Calculated properties

KFe2S2 [I4/mmm] | DFT-r2SCAN | hole effective mass mh* in the (001) plane: 1.0 m_e | c-axis hole effective mass: 16 m_e
Rb3RhO3 [Cmcm, No. 63] | DFT-r2SCAN | hull distance: 0.0 meV atom⁻¹ | E_coh per atom: 3.54 eV per atom | density ρ: 4.38 g/cm^3
Ba6Zn2Ga [Fmmm, No. 69] | r²SCAN+rVV10 | absolute value of eQV_zz/h at the gallium nucleus: 0.363 MHz | highest Ga NQR frequency: 0.185 MHz
CsV(C2O4)2·6H2O [C2/m, No. 12] | r²SCAN+U+rVV10 | first-neighbor distance r(H–O): 0.98 Å | first-neighbor distance r(C–O): 1.23 Å | first-neighbor distance r(V–O): 1.95 Å | first-neighbor distance r(Cs–O): 3.19 Å
Pb8Te [I4/mmm, No. 139] | DFT-r2SCAN | E_form: -0.01 eV per atom
C12H8FeMoN2O4 [P2_1/m, No. 11] | r²SCAN+rVV10 | mean Bader charge on nitrogen atoms: -1.35 e | mean Bader charge on hydrogen atoms: 0.09 e | mean Bader charge on iron atoms: 1.60 e | mean Bader charge on molybdenum atoms: 2.68 e | mean Bader charge on carbon atoms: 0.17 e | mean Bader charge on oxygen atoms: -1.07 e
V2WAl [P4/mmm, No. 123] | DFT-r2SCAN | interband ε2 at 0.5 eV: 49 | interband ε2 at 0.75 eV: 41 | interband ε2 at 1 eV: 38 | interband ε2 at 1.25 eV: 31 | interband ε2 at 1.5 eV: 27 | interband ε2 at 2 eV: 27
Y6C2OS3 [C2/m, No. 12] | DFT-r2SCAN | ρλ along the worst axis: 22.5 ×10⁻¹⁶ Ω m²
MgMn6Ge6 [Immm, No. 71] | DFT-r2SCAN | mean Bader charge on magnesium atoms: 1.63 e | mean Bader charge on manganese atoms: 0.36 e | mean Bader charge on germanium atoms: -0.63 e
Sr2MgRh4P3 [P-4m2] | DFT-r2SCAN | reflectance at a wavelength of 450 nm: 47 % | reflectance at a wavelength of 550 nm: 54 % | reflectance at a wavelength of 633 nm: 51 % | reflectance at a wavelength of 650 nm: 52 %
MgPdSn [Pnma, No. 62] | DFT-r2SCAN | mean atomic volume: 20.2 Å³/atom
Yb2GaAsO6 [C2/m] | DFT-r2SCAN | mean Bader atomic volume of ytterbium: 13.4 Å³ | mean Bader atomic volume of gallium: 7.0 Å³ | mean Bader atomic volume of arsenic: 7.3 Å³ | mean Bader atomic volume of oxygen: 11.7 Å³
C6H18Cl2N2O2Zn [P21] | r²SCAN+rVV10 | first-neighbor distance r(H–C): 1.08 Å | first-neighbor distance r(N–O): 1.39 Å | first-neighbor distance r(Zn–O): 1.96 Å | first-neighbor distance r(Zn–Cl): 2.25 Å
LaPd2Si3 [I4/mmm, No. 139] | DFT-r2SCAN | plasma energy: 4.19 eV | square root of the mean-square Fermi velocity: 5.16 ×10⁵ m/s | interconnect figure of merit ρλ: 15.2 ×10⁻¹⁶ Ω m² | ħω_p,min: 2.59 eV | plasma frequency along the direction where it is highest: 4.80 eV | resistivity scaling figure of merit ρλ for the best axis: 11.8 ×10⁻¹⁶ Ω m²
C14H16Cl2PtS2 [P-1, No. 2] | r²SCAN+rVV10 shifted to the HSE06 gap | n(0): 1.85 | electronic part of the relative permittivity (εel): 3.43 | index of refraction n for 589 nm light: 1.90 | birefringence in the long-wavelength limit: 0.206 | birefringence Δn at 589 nm: 0.229 | Vd: 25
TmCo2Ge2 [I4/mmm, No. 139] | DFT-r2SCAN | plasma energy: 3.16 eV | square root of the mean-square Fermi velocity: 4.15 ×10⁵ m/s | interconnect figure of merit ρλ: 21.6 ×10⁻¹⁶ Ω m² | ħω_p,min: 3.08 eV | plasma frequency along the direction where it is highest: 3.20 eV | resistivity scaling figure of merit ρλ for the best axis: 20.4 ×10⁻¹⁶ Ω m²
CrRh2Se4 [C2/m, No. 12] | DFT-r2SCAN | net spin moment: 0.00 μB per atom
fcc Pd | DFT-r2SCAN | interband ε2 at 0.5 eV: 52 | interband ε2 at 0.75 eV: 48 | interband ε2 at 1 eV: 41 | interband ε2 at 1.25 eV: 34 | interband ε2 at 1.5 eV: 29 | interband ε2 at 2 eV: 18
Ca2AgNiN2 [Pmmm, No. 47] | DFT-r2SCAN | interband ε2 at 0.5 eV: 0.11 | interband ε2 at 0.75 eV: 0.28 | interband ε2 at 1 eV: 1.9 | interband ε2 at 1.25 eV: 2.4 | interband ε2 at 1.5 eV: 2.7 | interband ε2 at 2 eV: 4.4
Sc2CSe [P6_3/mmc, No. 194] | DFT-r2SCAN | mean atomic volume: 16.4 Å³/atom
Y5Ni2Ge [I4/mcm] | DFT-r2SCAN | plasma energy: 2.03 eV | square root of the mean-square Fermi velocity: 2.04 ×10⁵ m/s | interconnect figure of merit ρλ: 26.6 ×10⁻¹⁶ Ω m² | ħω_p,min: 1.98 eV | plasma frequency along the direction where it is highest: 2.13 eV | resistivity scaling figure of merit ρλ for the best axis: 26.2 ×10⁻¹⁶ Ω m²
Sr2Pt3Ge [R-3m] | DFT-r2SCAN | reflectance at a wavelength of 450 nm: 51 % | reflectance at a wavelength of 550 nm: 59 % | reflectance at a wavelength of 633 nm: 65 % | reflectance at a wavelength of 650 nm: 65 %
TaNb2Ru [P4/mmm, No. 123] | DFT-r2SCAN | reflection dip wavelength λ_dip: 740 nm | R at the reflectance dip: 66 %
Li2Ag4P6O18·2H2O [P-1, No. 2] | DFT-r2SCAN | electric field gradient Vzz at Li: 0.038 ×10²¹ V/m² | asymmetry parameter η of the Li EFG tensor: 0.84 | absolute value of eQV_zz/h at the lithium nucleus: 0.037 MHz | highest Li NQR frequency: 0.020 MHz